{"formula": "MnPdPtNi intermetallic", "sg": "Pmmm", "xc": "PET-OMat-S (machine-learned potential)", "E_form [eV/atom]": -0.25}
{"formula": "yttrium nickel phosphide (YNi2P2)", "sg": "P4/nmm", "xc": "rMS-RPBEl", "E_form [eV/atom]": -0.99}
{"formula": "iron oxide (Fe4O5)", "sg": "Cmcm", "xc": "vdW-DF-cx", "remark": "not the ground state; doubtful: it includes the strain energy of another functional's geometry", "E_form [eV/atom]": -1.29}
{"formula": "Li2BaAsP", "sg": "I4mm", "xc": "DFT (PBEsol)", "E_form [eV/atom]": -0.86}
{"formula": "C8H14O6Se2", "sg": "P-1", "xc": "rVV10", "E_form [eV/atom]": -0.46}
{"formula": "FeCoPd4Cu10", "sg": "C2/m", "xc": "hybrid DFT (HSE06)", "remark": "doubtful: it includes the strain energy of another functional's geometry", "E_form [eV/atom]": 0.00}
{"formula": "Sn3PtS2Se6", "sg": "P2/m", "xc": "r2SCAN+D3(BJ)", "E_form [eV/atom]": -0.45}
{"formula": "Ir3NiSi2", "sg": "Fmmm", "xc": "hybrid DFT (HSE06)", "remark": "doubtful: it includes the strain energy of another functional's geometry", "E_form [eV/atom]": -0.60}